With r2SCANh, we obtain for triclinic Zn4Be3H4Te5 (P1, #1) a net spin moment of 0.00 μB per atom.
Calculations on the hexagonal Y2ZrN3(10-12) surface (P63/mmc, #194) with DFT-r2SCAN yield a surface energy of 1.80 J m⁻².
Calculations on Ag14In6Ga7IrO28 (P-3) with r2SCANh yield an average volume per atom of 13.1 Å3/atom.
Calculations on the trigonal Pt2Ge(11-21) surface (P-3, #147) with DFT-r2SCAN yield a work function of 5.03 eV.
Calculations on triclinic Ba23SnMo8O48 (P1, #1) with r2SCANh yield a computed direct gap Eg^dir of 2.56 eV, a computed E_gap with SO coupling of 2.48 eV, a theoretical density of 6.06 g/cm³ and an energy relative to competing phases of 29 meV per atom.
With DFT-r2SCAN, we obtain for Cu2MgSnSe4 (I-4) a computed bandgap of 0.26 eV.
With DFT-r2SCAN, we obtain for triclinic Lu7CmMo12O48 (P1, #1) (remark: the magnetic order is undecided) a maximum on-site magnetic moment of 6.35 μ_B, a net magnetization of 0.06 T and an energy by which FM order is favored over the best competing order of 0.0 meV per magnetic atom.
Calculations on orthorhombic La2HfTe5 (Pnma, #62) with r2SCAN+rVV10 yield a theoretical density of 7.43 g/cm³, an energy relative to competing phases of 9 meV per atom and a cohesion energy of 4.98 eV/atom.
With DFT-r2SCAN, we obtain for orthorhombic Cs4KCuO3 (Immm, #71) a theoretical density of 4.46 g/cm³, an energy relative to competing phases of 61 meV per atom and a cohesion energy of 2.87 eV/atom.
Calculations on ZnInGaSnAs2P2 (P1) with DFT-r2SCAN yield a r2SCAN electronic dielectric constant of 11.20.
With r2SCAN+rVV10, we obtain for trigonal CaSnTeO6 (P-31c, #163) a formation energy from the elements of -2.02 eV/atom.
With r2SCAN+rVV10, we obtain for cubic ordered Mg0.25Cd0.75Te (P-43m, #215) a theoretical density of 5.28 g/cm³, an energy relative to competing phases of 2 meV per atom and a cohesion energy of 2.62 eV/atom.
Calculations on tetragonal V5W16MoSnSb (I4mm, #107) with DFT-r2SCAN yield a theoretical density of 15.26 g/cm³, an energy relative to competing phases of 84 meV per atom, a cohesion energy of 6.77 eV/atom and a D(EF) of 0.47 per eV per atom.
Calculations on monoclinic gallium antimonate (GaSbO4) (P21/c, #14) with DFT-r2SCAN yield an average volume per atom of 10.8 Å3/atom.
With DFT-r2SCAN, we obtain for the 2H delafossite silver aluminium oxide(10-10) surface a valence band maximum below the vacuum level of 5.36 eV.
Calculations on the trigonal Hf5N6(0001) surface (P-3m1, #164) with DFT-r2SCAN (remark: on (0001), with the saddle 0.09 eV below the gas) yield a r2SCAN activation energy for H2O dissociation from the gas phase of 0.00 eV.